Simulation summary

Calculations on orthorhombic TiNbO₄ in Cmmm with PBEsol+DMFT yield a largest persistent d-electron local moment in the paramagnet of 0.200 μ_B, a max. instantaneous d moment of 1.444 μ_B and a quasi-particle mass in units of the bare band mass of 1.188. Calculations on rhombohedral ZnHfO₃ in R3c with evGW@r2SCAN yield a calculated minimum vertical band gap of 6.162 eV. With HISS+SOC, we obtain for monoclinic Pb₃S₂Se in C2/c (biaxial ε∥ = -2.4%, (001) plane) a calculated Eg of 0.00 eV. With LDA, we obtain for BaCaNb2O6 in Fm-3m (at 7.5 GPa) a cell volume per atom of 12.2 Å3/atom.